Calculated properties

[HSE06 hybrid DFT] CsSnF₂Br (space group Cm), +0.75% [010] uniaxial strain: computed smallest direct gap = 3.797 eV
[r2SCAN meta-GGA] SrNiSO₆ (space group P312): computed smallest direct gap = 1.626 eV